Computed values

Q: What does HSE give for BaRu2O8 in C2/m?
A: The theoretical VBM–CBM gap is 1.08 eV.

Q: What does r²SCAN+rVV10 give for SnAg2Te3 in Fdd2?
A: The Bader volume averaged over Ag sites is 25.3 Å3, the Bader volume averaged over Sn sites is 26.8 Å3 and the Bader volume averaged over Te sites is 39.9 Å3.

Q: What does r²SCAN give for the 155Gd Mössbauer spectrum of YGdO2Te in I4mm?
A: The isomer shift δ at the Gd site referred to a source embedded in SmPd3 is 0.51 mm/s, the Mössbauer quadrupole coupling of gadolinium is 5.98 mm/s, the EFG V_zz (Gd) is 13.6 ×10²¹ V/m² and the electric field gradient asymmetry η at the gadolinium nucleus is 0.00.

Q: What does r²SCAN give for Mg3AgZn2 in P4/mmm?
A: The Mg–Zn nearest-neighbor distance is 2.82 angstrom and the Mg–Ag nearest-neighbor distance is 2.85 angstrom.